Calculated properties

According to DFT (r2SCAN), Ni₂PdS₄ (space group Fd3̄m, cubic) has an absorption cross section per unit volume of a small sphere in water from 400 to 700 nm of 20 μm²/μm³ and an absorption cross section per unit volume of a small sphere in water from 700 to 1350 nm of 5.0 μm²/μm³.